Simulation summary

ZnInGaO₄ [R3m, No. 160], substitutional rhenium on the indium site | DFT (r2SCAN) | Bader charge of the Re atom in charge state +4: 3.09 e | Bader charge of the Re atom in charge state +3: 2.87 e | Bader charge of the Re atom in charge state +2: 2.60 e | Bader charge of the Re atom in charge state +1: 2.27 e
Ir(111), with a quarter layer of O in fcc hollows (2×2), Si atom (in SiH; bonded to H, and to O and 3 Ir of the surface; one of 2 alike) of reacted Si2H6 (split into HOSi (with O from the slab, on Ir), 4 × H (on Ir) and SiH (on Ir and O)), coverage 0.98 per nm² | r2SCAN+rVV10 (remark: other products may be lower) | silicon–hydrogen bond length: 1.48 Å | Si–O bond length to the surface: 1.68 Å | smallest r(Si–Ir) to a substrate atom: 2.36 Å | distance from Si to the farthest surface Ir atom bonded to it: 2.74 Å | vertical position with respect to the top non-H surface atom prior to adsorption: 0.7 Å
isolated neutral Te–Bi diatomic system, lowest electronic state found, relative to the separate atoms | scalar-relativistic CCSD(T) (remark: not checked against measurements) | interatomic potential energy U(r) at r = 0.9 Å: 609.0 eV | interatomic potential energy U(r) at r = 1 Å: 387.6 eV | interatomic potential energy U(r) at r = 1.1 Å: 249.1 eV
aqueous equilibrium [VO(OH)3] + H3PO4 + H2O ⇌ [VO2(H2PO4)(H2O)3], ligand, in any protonation state: phosphate | LC-ωPBE-D3(BJ)/SMD//B3LYP-D4 with no outer waters (remark: not checked against measurements, and ωB97M-V/SMD's mean absolute error on binding constants is 8.1 log units) | logarithm of the equilibrium constant (log_10 K) at 25 °C: -4.0
β-Si3N4 [P63/m], Pd on Si's site, net spin 1 μB at charge -3 and 0 μB at charge -4 | hybrid DFT (HSE06) (remark: an unsure charge correction; such energies were too low in their lab check) | Eem^vert (e⁻ capture, initial q = -3): 0.13 eV | vertical electron photoionization energy of the defect in charge state -4: 2.35 eV | Eem for hole capture at q = -4 (vertical, if radiative): 3.42 eV | vertical hole photoionization energy of the defect in charge state -3: 5.64 eV
the gas-phase dissociative electron attachment e⁻ + CH2Cl → CH2 + Cl⁻ | r2SCAN-D4//ωB97X-D3(BJ) (remark: not checked against measurements) | thermochemical onset at 0 K: 0.47 eV
4H-SiC [P63mc], Sc on Si's site, 4H polytype, quasi-cubic (k) Si site, charge -1, no free-carrier scattering, 1e20 defects/cm³, averaged over directions | r2SCAN + T-matrix and Boltzmann transport (remark: this method missed its lab check on dopants that give free carriers; the defect's scattering is probably a little low) | κL (300 K, defect IFC perturbation only): 242 W m-1 K-1
clean Co(0001), ordered monolayer of the amine C18H39N (R-NH2 → RNH2*, R = octadecyl), 3.81 molecules per nm², 1 per cell | optB88-vdW on rev-vdW-DF2 geometries (remark: not checked against measurements; uncertain by about 0.2 μB) | change in spin moment of the ferromagnetic slab upon adsorption: -0.3 μB per molecule
amorphous HfO₂/amorphous SiO₂ heterostructure, Hf atom (bonded to 6 O at 1.95 to 2.36 Å and 1 F at 2.09 Å; bonded to the added F; 1.4 Å into the amorphous HfO2 from the interface) at an O vacancy with added F (charge -1; 1.6 Å into the amorphous HfO2 from the interface) in a stack | r2SCAN ΔSCF on HSE06 geometries (remark: atoms' shifts narrowly missed their lab check; one small model of the interface; includes a wider rearrangement of the stack; atoms move off their sites; the frozen core made Hf's shifts 21% too large in test molecules) | Hf 4f XPS peak shift toward higher binding energy from the average position inside the amorphous HfO₂ before the defect is introduced: -0.16 eV
H-covered Si(100) at 8.5 H atoms/nm², starting from the clean p(2×2) buckled-dimer surface, 1.18 nm² cell | r2SCAN+rVV10 (remark: a rebuilt layer, which a real surface needn't reach; this method missed its lab check on level shifts) | E_VBM − E_vac of the slab: -5.24 eV | conduction band minimum of the slab relative to vacuum: -3.75 eV
clean Ru(0001), (benzene)(1,3-cyclohexadiene)ruthenium adsorbed on a full inhibitor layer of butanethiol (bound by BuSH → C4H9S* + ½ H2; 5.7 per nm²), less one molecule per cell,, 1.57 nm² cell, gas at 10 Pa | transition-state theory on optB88-vdW//r2SCAN+rVV10 (remark: not checked against measurements; with estimated vibrations) | log10 of the equilibrium fractional coverage of the molecular (non-dissociated) precursor state at 250 °C, ignoring its reactions: -6.7
the reaction Ta((CH3)3CN)(N(CH3)2)(NH)* → Ta((CH3)3CN)(NH)* + N(CH3)2* on N-terminated ε-TaN(10-11) | rev-vdW-DF2 (remark: this method puts whole depositions too far uphill) | ΔE of reaction with adsorbates at infinite separation: 0.30 eV
the first transition state in the aqueous oxidation of the Si-H bond of Si(GeH3)2(OH)-H (a cluster model of SiGe) by H2O2, 3 further explicit waters, etchant at 1 mol/L, multistep oxidation; at this point: Si-O forms and H transfer | ωB97M-V/SMD//B3LYP-D4 | Wiberg index of the scissile Si–H bond to the leaving group: 0.79 | IAO net charge q(Si) of the central atom: 0.81 e | q_IAO(leaving H): -0.25 e | Wiberg bond order of the Si–O bond being formed: 0.32
the Σ77 (645)[11-2] symmetric tilt grain boundary in CsCl-type RuAl | DFT (r2SCAN) | minimum Al–Al separation: 2.49 Å | shortest Al–Ru interatomic distance: 2.33 Å | minimum Ru–Ru separation: 2.30 Å
an O vacancy in amorphous In-Zn oxide (In:Zn = 5:1), 174-atom sample no. 6 | hybrid DFT (HSE06) (remark: a learned potential made the glass; not checked against measurements; the RPA puts such levels lower in energy) | trap depth below EC of the (+2/0) level, with the energetically preferred site taken for each charge: -0.74 eV
the gas-phase ion-pair formation e⁻ + tBuBr → CH3CBrCH3⁺ + CH3⁻ + e⁻, parent molecule: tert-butyl bromide | CCSD(T)//ωB97X-D3(BJ) (remark: not checked against measurements) | thermochemical onset at 0 K: 10.93 eV